monoclinic HfO2 (P21/c), Cu on Hf's site, net spin 1 μB at charge -2 and 0 μB at charge -3 by r2SCAN (remark: the host also self-traps holes; such energies were too low in their lab check) -> vertical emission energy for radiative capture of a hole by the defect in charge state -3 2.45 eV, vertical optical transition energy for hole ionization at q = -2 4.44 eV